At the r2SCAN level, CsBaF3 (Pnma) shows a calculated band gap of 6.55 eV.
In experiments on MoO3 (Pnma), the density is 4.7 g/cm³ (given as relative density). In experiments on MoO3 (orthorhombic, Pnma), the cohesive energy is 2136 kJ/mol (atomization energy at 0 K). According to r2SCAN+rVV10, molybdenum trioxide-II (P2_1/m) has a density of 4.84 g/cm³, an energy above competing phases of 24 meV/atom and a cohesive energy of 5.71 eV/atom.
At the r2SCAN+rVV10 level, AgGd3O6 (P-1) shows a volume of 13.9 Å³ per atom.
According to a test of r2SCAN's magnetic order (no splitting calculated), Sr2CuFeN2 (P42/mnm) has a mean altermagnetic splitting in HSE06 of 0.000 eV.